With HSE06 hybrid DFT, we obtain for Zr2Ca3O7 (Cmcm, no. 63) a theoretical band-gap energy of 5.05 eV.
With r2SCAN meta-GGA, we obtain for NaNdSe2O8 (P-1, no. 2) (remark: 4f levels left out) a theoretical band-gap energy of 4.47 eV.